Calculated properties

ZrMoS₄ (P6̄m2), biaxially strained by +1% in the (0001) plane; rev-vdW-DF2; energy relative to the unstrained cell 2.506 meV/atom; mean in-plane stress, positive in tension 2.136 GPa
ordered SnS₁.₇₅Se₀.₂₅ (R3m), ε_[11̄00] = +0.75%, uniaxial; PET-MAD-S 1.6 (machine-learned potential); energy relative to the unstrained cell 0.306 meV/atom; uniaxial stress, positive in tension 0.531 GPa
NdPd₂Si₂ (I4/mmm), biaxially strained by +2.4% in the (001) plane; SevenNet-0 (machine-learned potential); energy relative to the unstrained cell 8.046 meV/atom; mean in-plane stress, positive in tension 2.900 GPa
InAlPAs (P3m1), ε_[112̄0] = +1.5%, uniaxial; PBE; energy relative to the unstrained cell 1.506 meV/atom; uniaxial stress, positive in tension 1.302 GPa
Ga₄Al₄NP₇ (Cm), applied [001]–[010] shear of +3.6%; PBE; energy relative to the unstrained cell 3.492 meV/atom; shear stress 1.602 GPa
YPbPS (P4/mmm), -1.2% biaxial strain in the (001) plane; PBE; energy relative to the unstrained cell 4.595 meV/atom; mean in-plane stress, positive in tension -2.460 GPa
Cs₂RbI₃ (I4/mmm), ε_[001] = +3%, uniaxial; MACE-MPA-0+D3(BJ) (machine-learned potential); energy relative to the unstrained cell 3.391 meV/atom; uniaxial stress, positive in tension 0.635 GPa
AuAg₃ (Cmmm), applied [010]–[100] shear of +2.4%; EAM (force field); energy relative to the unstrained cell 1.520 meV/atom; shear stress 1.207 GPa
GeBi₂Sb₂Se₇ (P3m1), biaxially strained by -1% in the (0001) plane; LDA; energy relative to the unstrained cell 1.682 meV/atom; mean in-plane stress, positive in tension -1.059 GPa
Cu₂PbO₂ (C2/c), under biaxial strain of -2.25% in the (010) plane, other dimensions fixed; PBE; energy relative to the unstrained cell 7.600 meV/atom; mean in-plane stress, positive in tension -3.296 GPa
Na3AlP2 (C2/c), -1.5% biaxial strain in the (001) plane; PET-OMat-S+D3(BJ) (machine-learned potential); energy relative to the unstrained cell 1.526 meV/atom; mean in-plane stress, positive in tension -0.785 GPa
KAu₃S₂ (C2/m), [001] axis strained by +2.25%, remaining dimensions unchanged; PET-MAD-S 1.6 (machine-learned potential); energy relative to the unstrained cell 1.280 meV/atom; uniaxial stress, positive in tension 0.648 GPa
SnPtS₄ (P3m1), biaxially strained by +1.6% in the (0001) plane; LDA; energy relative to the unstrained cell 5.768 meV/atom; mean in-plane stress, positive in tension 2.941 GPa
CdMnSe2 (R-3m), +1.5% uniaxial strain along [0001], other dimensions held; MACE-MPA-0 (machine-learned potential); energy relative to the unstrained cell 1.496 meV/atom; uniaxial stress, positive in tension 1.433 GPa
chalcopyrite BeGeP₂, ε_[001] = +1.5%, uniaxial; PBEsol; energy relative to the unstrained cell 1.516 meV/atom; uniaxial stress, positive in tension 1.922 GPa
BaCaSn2O6 (P4/mmm), -2.4% biaxial strain in the (001) plane, other dimensions held; MACE-MPA-0 (machine-learned potential); energy relative to the unstrained cell 19.24 meV/atom; mean in-plane stress, positive in tension -9.798 GPa